First-principles data

monoclinic ZrO₂, scandium incorporated on the zirconium sublattice, defect charge 0, electron spin 1/2, point symmetry ~C1 / PBEsol on HSE06 geometries (remark: a lower, rearranged state exists) / total net spin on oxygen atoms 1.05 electrons / total net spin on scandium atoms -0.01 electrons / total net spin on zirconium atoms -0.04 electrons
O vacancy with added H and OH near the interface of SiO2 on the polar faces of 4H-SiC, depth 0.7 Å in a-SiO₂ from interface 2, on C-face 4H-SiC (0001̄) / HISS (remark: one site in one model; a lower structure may be missing; its depth differs with its charge; not checked against measurements) / binding energy (positive if bound) relative to a free H atom and a free OH radical (charge 0 before and after) 8.32 eV / binding energy (positive if bound) relative to a free H atom and a free OH radical (Fermi level at the VBM of 4H-SiC) 8.32 eV / binding energy (positive if bound) relative to a free H atom and a free OH radical (Fermi level at mid-gap of 4H-SiC) 8.32 eV / binding energy (positive if bound) relative to a free H atom and a free OH radical (Fermi level at the CBM of 4H-SiC) 8.32 eV
amorphous Si3N4 with 4.3 NH2 and 4.3 NH per nm², etch step (*N)2(*NH)SiF + H2O(g) → (*N)2SiF(OH)···*NH2 (H2O adding across the Si-N back bond (to *NH)), at the Si that starts bonded to F at 1.61, N at 1.70, N at 1.78 and N at 1.82 Å, 1.16 nm² cell / transition-state theory on r²SCAN+rVV10 (remark: this method missed its lab check on barriers; its edge-sharing tetrahedra may be unusually reactive; one patch of a glass that a learned potential made; one site of one small amorphous model; the surface is metastable, as it has a lower form) / log10 of the rate of passage through the TS in s⁻¹ per free site from the gas-phase reactant at 1 Torr and 250 °C -13.0 / log10 of the rate of passage through the TS in s⁻¹ per free site from the gas-phase reactant at 1 Torr and 600 °C -7.0 / log10 of the rate constant in s⁻¹ for passage from the adsorbed state through the TS at 25 °C -24.0 / log10 of the rate constant in s⁻¹ for passage from the adsorbed state through the TS at 250 °C -8.4 / log10 of the rate constant in s⁻¹ for passage from the adsorbed state through the TS at 600 °C -0.1
amorphous InGaZnO₄ surface with 6.9 OH groups per nm², band of the antisymmetric C-H stretch of CH3 bonded to Al (2 modes per cell) at the reacting site after the step O-H* + O-AlMe2* → (O)2AlMe* + CH4 (earlier: AlMe3 monomer binds at O-H and loses Me as CH4), computational cell 1.2 nm² in area / DFT (PBEsol) (remark: such values missed their lab check in r2SCAN+rVV10; one small patch, and a learned potential made the glass; another conformer than in r2SCAN+rVV10; the product may have lower forms) / intensity-weighted centroid of the harmonic frequencies 3033 cm^-1